Simulation summary

Within harmonic transition-state theory on rev-vdW-DF2, the dissociation of adsorbed MoOF into adsorbed MoF and O on C-precovered Mo(110) (8.9 C atoms per nm²) (surface cell area 1.12 nm²) (remark: this method missed its lab check on clean surfaces' barriers; the surface itself rearranges; the layer rearranges into a higher form than its reference, and a lower one may exist; the layer has a lower arrangement that the search missed; may include a further rebuilding of the surface) is found to have a base-10 logarithm of the per-site reverse rate constant in s⁻¹ at 300 °C and unit coverages of 2.8.